Simulation summary

ordered In$_{0.5}$Ga$_{0.5}$S (#160), neutral gallium antisite on the indium site (Ga$_\text{In}$), 28-atom host supercell, chemical potentials taken from the elemental phases | DFT-r2SCAN (remark: doubtful: it includes the strain energy of another functional's geometry) | energy of formation: -0.33 eV
hexagonal Ta$_2$N (#162), neutral hydrogen interstitial (H$_\text{i}$), supercell of 27 atoms, under tantalum-rich conditions | PET-OMat-S (machine-learned potential) | energy of formation: 0.18 eV
HfSn$_2$GeSi$_2$N$_8$ (#6), neutral nitrogen vacancy (V$_\text{N}$) (site 1 of 8), 28-atom host supercell, chemical potentials taken from the elemental phases | DFT-PBE (remark: doubtful: it includes the strain energy of another functional's geometry) | energy of formation: 0.85 eV
4H-Ge, neutral lattice vacancy (V$_\text{Ge}$) (site 1 of 2), 32-atom host supercell, chemical potentials taken from the elemental phases | Tersoff (force field) | energy of formation: 3.62 eV
Cu (Fm-3m), neutral H interstitial, 27-atom cell, from the pure elements | vdW-DF-cx (remark: doubtful: it includes the strain energy of another functional's geometry) | energy of formation: 0.42 eV
tetragonal Pt$_2$Si, neutral platinum antisite on the silicon site (Pt$_\text{Si}$), supercell of 24 atoms, under silicon-rich conditions | DFT-PBEsol | energy of formation: 4.97 eV
anatase HfO$_2$ (#141), neutral oxygen vacancy (V$_\text{O}$), supercell of 30 atoms, under oxygen-rich conditions | DFT-r2SCAN | energy of formation: 7.16 eV
PbSn (F-43m), neutral Sn vacancy, 32-atom cell, Pb-rich | DFT-PBE | energy of formation: 1.23 eV